crystal & system & functional & remark & result \\
\hline
O at an interstitial site in low-density amorphous InGaZnO4, ρ = 5.24 g cm⁻³ & site hosting a peroxide (O₂²⁻) unit at defect charge 0, one O lying 2.14 and 2.15 Å from two In atoms, the other 2.04 Å from Zn and 2.28 Å from In & r²SCAN & a learned potential made the glass; not checked against measurements, and a related check on crystals missed; the RPA puts such levels lower in energy; one site in one model; includes a lasting rearrangement of the glass & transition level below conduction band (0/-2) 1.01 eV \\
substitutional F at the O site in a-InGaZnO with In:Ga:Zn = 1:3:2 & O site with Ga–O = 1.87 Å and In–O = 2.07, 2.07 Å before defect formation & DD-PBE0 & a learned potential made the glass; not checked against measurements; one site in one model; the ion has left its site, so it's more like an interstitial near a neutral vacancy & transition level below conduction band (+1/-1) 0.18 eV \\
substitutional N at the O site in a-InGaZnO with In:Ga:Zn = 2:1:1 & 3-site mean, nearest neighbours of the replaced O: 3 In, 1 Zn & HSE06 & a learned potential made the glass; not checked against measurements, and a related check on crystals missed; a single hole may be bound too weakly & transition level below conduction band (0/-1) 1.06 eV; transition level above valence band (0/-1) 1.26 eV \\
oxygen interstitial defect in amorphous In-Ga-Zn oxide of metal composition In:Ga:Zn = 2:1:3 & at a site where it rests at charge 0 as a peroxide ion, with O bonded to Ga at 1.91 Å, In at 2.38 Å, and O bonded to Zn at 2.01 Å, Zn at 2.02 Å, Zn at 2.15 Å & HSE06 & a learned potential made the glass; not checked against measurements, and a related check on crystals missed; a single hole may be bound too weakly; one site in one model; includes a lasting rearrangement of the glass & transition level below conduction band (0/-1) 0.17 eV; transition level below conduction band (-1/-2) 1.38 eV; transition level above valence band (0/-1) 1.94 eV; transition level above valence band (-1/-2) 0.73 eV \\
hydrogen interstitial defect in amorphous In-Ga-Zn oxide of metal composition In:Ga:Zn = 3:2:1 & S3 (174-atom structural model) & HSE06 & a learned potential made the glass; not checked against measurements; the RPA puts such levels lower in energy & transition level below conduction band (+1/-1, between each charge's most stable site, counting only the hydride at -1) -1.14 eV; transition level below conduction band (+1/-1, between each charge's most stable site) -0.89 eV \\
interstitial O in non-crystalline In-Zn oxide of metal ratio In:Zn = 1:5 & site where the 0 charge state forms a peroxide anion, one O coordinated to three Zn at 1.99, 2.01 and 2.30 Å, the other to two Zn at 1.96 and 2.05 Å & DD-PBE0 & a learned potential made the glass; not checked against measurements, and a related check on crystals missed; one site in one model & transition level below conduction band (0/-2) 0.68 eV; transition level above valence band (0/-2) 1.99 eV \\
interstitial O in amorphous In-Ga oxide (In:Ga = 1:5) & at a site where it rests at charge 0 as a peroxide ion, with O bonded to Ga at 2.00 Å, Ga at 2.02 Å, and O bonded to Ga at 1.86 Å, In at 2.52 Å & r²SCAN & a learned potential made the glass; not checked against measurements, and a related check on crystals missed; a single hole may be bound too weakly; one site in one model & transition level below conduction band (0/-1) 0.83 eV; transition level below conduction band (-1/-2) 1.33 eV; transition level above valence band (0/-1) 1.24 eV; transition level above valence band (-1/-2) 0.74 eV \\
interstitial O in amorphous In-Ga oxide (In:Ga = 1:1) & at a site where it rests at charge 0 as a peroxide ion, with O bonded to Ga at 2.00 Å, In at 2.16 Å, and O bonded to In at 2.22 Å, In at 2.34 Å, In at 2.53 Å & HISS & a learned potential made the glass; not checked against measurements, and a related check on crystals missed; one site in one model & transition level below conduction band (0/-2) 1.48 eV; transition level above valence band (0/-2) 2.24 eV \\